Calculated properties

1. interstitial H atom in the vicinity of the a-Al2O3/a-In3GaZn2O8 interface, z = 3.2 Å into a-Al2O3 (z = 0 at interface 1), nearest bonded atoms 1 O at q = +1 and 3 Al at q = -1: r²SCAN (remark: one site in one model; shallow levels aren't counted) equilibrium charge state over the entire bandgap of amorphous In3GaZn2O8 1 e
2. magnesium substituting for indium together with added hydrogen near the amorphous HfO2/amorphous In3GaZn2O8 interface, a-In3GaZn2O8 side of interface 1, d = 3.2 Å: r²SCAN (remark: one site in one model; shallow levels aren't counted) equilibrium charge state over the entire bandgap of amorphous In3GaZn2O8 0.00 e